β-Si3N4, Os substitutional on Si (Os_Si), μ_tot(q = -4) = 2 μB, μ_tot(q = -5) = 1 μB, q = -5 in a metastable atomic configuration | HISS (remark: one charge is never the lowest (negative U); the spin is unsure; an unsure charge correction; such values missed their lab check) | Franck–Condon relaxation energy in charge state -4 after a vertical transition from charge state -5 0.86 eV | Huang–Rhys factor in charge state -4, starting from the geometry of charge state -5 18 | effective phonon energy at charge -4, -4/-5 configuration coordinate 40 meV | Franck–Condon relaxation energy in charge state -5 after a vertical transition from charge state -4 0.92 eV | Huang–Rhys factor in charge state -5, starting from the geometry of charge state -4 18 | effective phonon energy at charge -5, -4/-5 configuration coordinate 43 meV
decomposition of surface-bound Rh(cyclo-CCHCHCHCH)(CO)2 to adsorbed Rh(CO)2 and adsorbed cyclo-CCHCHCHCH on rhodium (111) | r2SCAN+rVV10//rev-vdW-DF2 (remark: this method puts whole depositions too far uphill; a ligand is bound by another atom than usual; the slab's lower magnetic state isn't used) | reaction energy for separately adsorbed reactants and products 0.74 eV
clean Ru(0001), 1-hexyne adsorbed, A = 1.01 nm² per cell | RPBE//r2SCAN+rVV10 (remark: not checked against measurements) | molecular E_ads, negative for exothermic adsorption -1.83 eV
two-atom system of uncharged Sr and Hg in free space, classical trajectories on the repulsive branch of the lowest potential curve found, at the stated c.m. energy | scalar-relativistic PBE0 (remark: not checked against measurements) | elastic momentum-transfer cross section Q_m at 100 eV 5.43 Å² | elastic momentum-transfer cross section Q_m at 300 eV 3.46 Å² | elastic momentum-transfer cross section Q_m at 1000 eV 1.99 Å² | elastic momentum-transfer cross section Q_m at 3000 eV 1.09 Å²
amorphous Al2O3 surface bearing 7.2 OH groups per nm², reaction Mo(CO)6 → Mo(CO)5* + CO at a full inhibitor layer of trichloro(propyl)silane (bound by Si(nPr)Cl3 + H* → SiC3H7Cl2* + HCl; 2.7 per nm²), less one molecule per cell,, A = 1.11 nm² per cell | ωB97M-V//r2SCAN+rVV10 (remark: not checked against measurements; one patch of a glass that a learned potential made; the separated products may be too high; the slab has a lower form) | energy of the separated products relative to the separated reactants 0.20 eV
metal–insulator–metal stack of a-HfO2 between W(110) electrodes, with 6.2 more O atoms per nm² | LAK (remark: one small model of the interface) | Bader charge transfer to the electrode per interface area, in electrons gained -8.21 per nm²
amorphous SiO2 with 4.1 OH per nm², N atom (in C11H24HfN3; bonded to H, 2 C and Hf; donating an H bond to O) of reacted HfCp(NMe2)3 (turned into C11H24HfN3 (with H from the slab, on O)), coverage 0.69 per nm² | HSE06 ΔSCF on r2SCAN+rVV10 geometries (remark: its lab check passed, but had no case like this; one small patch, and a learned potential made the glass; the surface is metastable, as it has a lower form; other products may be lower) | N 1s XPS binding energy referred to the vacuum level of the surface before adsorption and calibrated to a single measured peak 405.11 eV
intermediate species in the formation of Mo(NH2O)(OH)Cl2 from MoO2Cl2 and NH3 by gas-phase addition, singlet, whose only reacting bonds are the old H-N and the new N-O | ωB97X-D3(BJ) | H–N distance (bond broken in the reaction) 1.05 Å | Mayer bond index of the H-N bond that the reaction cleaves 0.87 | H-O internuclear distance for the bond formed in going from reactants to products 3.78 Å | hydrogen-oxygen bond order from Mayer analysis for the bond that the reaction forms 0.00 | N-O internuclear distance for the bond formed in going from reactants to products 1.40 Å | nitrogen-oxygen bond order from Mayer analysis for the bond that the reaction forms 1.03